Simulation summary

According to r2SCAN molecular dynamics, the recoil ejection of Cu from the surface of initially bare Cu(111), then modified (added F: 9.1 per nm²) (kick along the outward normal to the Cu atom, which has 9 Cu-Cu and 2 Cu-F bonds to the surface and lies 1.33 Å below the highest atom, 0.66 nm² cell at 0 K, one trajectory after a recoil of 5.908 eV) (remark: may be off, as the trajectory didn't conserve energy well) has a displacement of Cu along the outward surface normal after 13.79 fs of 0.57 Å, a displacement of Cu along the outward surface normal after 25.24 fs of 1.02 Å, a displacement of Cu along the outward surface normal after 39.91 fs of 1.55 Å, a displacement of Cu along the outward surface normal after 55.65 fs of 2.07 Å, a displacement of Cu along the outward surface normal after 70.11 fs of 2.51 Å and a displacement of Cu along the outward surface normal after 89.39 fs of 3.03 Å.